Computed values

| Crystal | Symmetry | Theory | C_abs/V of a small sphere in water (400–700 nm) [μm²/μm³] | C_abs/V of a small sphere in water (700–1350 nm) [μm²/μm³] |
|---|---|---|---|---|
| Sc2AsTe | R3m | DFT-r2SCAN | 12 | 4.9 |
| WFe2Ir | I-4m2 | DFT-r2SCAN | 8.3 | 3.8 |
| NbW2Mo8 | C2/m | DFT-r2SCAN | 9.5 | 4.3 |
| ScMg3Pd2 | Fd-3m | DFT-r2SCAN | 18 | 5.2 |